Simulation summary

V2MoS2Se4 [P3m1, no. 156]
functional: r2SCAN+rVV10
volume per atom: 20 Å3/atom